Formula & Symmetry & System & Method & Remark & Result \\
\hline
(110) Ba3Ge5 surface & Cmcm & outermost layer Ge, subsurface Ge and 2 Ba & r²SCAN & - & surface formation energy 0.56 J m-2 \\
Cu3Ti-type Cu3Sn & - & single germanium impurity atom & r²SCAN & it replaces Sn; with a chemical potential of 0.0 eV for the replaced atom & E_sol relative to the pure solute element 0.11 eV \\
(101) LaCoAsN surface & P4/nmm & outermost layer AsN, subsurface Co & r²SCAN & - & surface formation energy 1.16 J m-2 \\
Li4P2S6 & P-3m1 & N on S's site, site 6i at 0.44 0.56 0.75 & r2SCAN with HSE06 band edges & - & no. of unpaired e⁻ (charge +2) 1; no. of unpaired e⁻ (charge +1) 0.00; no. of unpaired e⁻ (charge 0) 1; no. of unpaired e⁻ (charge -1) 0.00 \\